{"compound": "PbTh", "space_group": "I4_1/amd, No. 141", "method": "r²SCAN", "ε2^inter(3 eV)": 15, "ε2^inter(5 eV)": 11}
{"compound": "Al2Ni9Mn", "space_group": "P4/mmm, No. 123", "method": "r²SCAN", "ε2^inter(3 eV)": 12, "ε2^inter(5 eV)": 7.3}
{"compound": "AgY4Se2S", "space_group": "P2/m, No. 10", "method": "r²SCAN", "ε2^inter(0.5 eV)": 36, "ε2^inter(0.75 eV)": 27, "ε2^inter(1 eV)": 27, "ε2^inter(1.25 eV)": 18, "ε2^inter(1.5 eV)": 13, "ε2^inter(2 eV)": 9.4}
{"compound": "Ga4Pt5Ca2", "space_group": "Fmmm, No. 69", "method": "r²SCAN", "ε2^inter(0.5 eV)": 80, "ε2^inter(0.75 eV)": 48, "ε2^inter(1 eV)": 33, "ε2^inter(1.25 eV)": 23, "ε2^inter(1.5 eV)": 21, "ε2^inter(2 eV)": 12}
{"compound": "Pd3NiLa4", "space_group": "Pmm2, No. 25", "method": "r²SCAN", "ε2^inter(0.5 eV)": 35, "ε2^inter(0.75 eV)": 24, "ε2^inter(1 eV)": 17, "ε2^inter(1.25 eV)": 16, "ε2^inter(1.5 eV)": 20, "ε2^inter(2 eV)": 16}
{"compound": "Bi6Ca5Sr", "space_group": "P2/m, No. 10", "method": "r2SCAN+rVV10", "ε2^inter(3 eV)": 7.6, "ε2^inter(5 eV)": 7.7}
{"compound": "Zr10Si3Sb3", "space_group": "P-62m", "method": "r²SCAN", "ε2^inter(0.5 eV)": 57, "ε2^inter(0.75 eV)": 41, "ε2^inter(1 eV)": 28, "ε2^inter(1.25 eV)": 25, "ε2^inter(1.5 eV)": 26, "ε2^inter(2 eV)": 18}
{"compound": "Ta6RhSn", "space_group": "Pm-3", "method": "r²SCAN", "ε2^inter(0.5 eV)": 96, "ε2^inter(0.75 eV)": 42, "ε2^inter(1 eV)": 36, "ε2^inter(1.25 eV)": 42, "ε2^inter(1.5 eV)": 46, "ε2^inter(2 eV)": 38}
{"compound": "Sn2PdIrCa", "space_group": "P4/nmm, No. 129", "method": "r²SCAN", "ε2^inter(3 eV)": 6.9, "ε2^inter(5 eV)": 6.2}
{"compound": "MoMnCo2", "space_group": "P4/mmm", "method": "r²SCAN", "ε2^inter(0.5 eV)": 34, "ε2^inter(0.75 eV)": 38, "ε2^inter(1 eV)": 30, "ε2^inter(1.25 eV)": 27, "ε2^inter(1.5 eV)": 24, "ε2^inter(2 eV)": 27}
{"compound": "Fe2MnGa", "space_group": "I4/mmm", "method": "r²SCAN", "ε2^inter(0.5 eV)": 80, "ε2^inter(0.75 eV)": 54, "ε2^inter(1 eV)": 40, "ε2^inter(1.25 eV)": 29, "ε2^inter(1.5 eV)": 28, "ε2^inter(2 eV)": 27}
{"compound": "RuMgB", "space_group": "Fddd, No. 70", "method": "r²SCAN", "ε2^inter(3 eV)": 12, "ε2^inter(5 eV)": 11}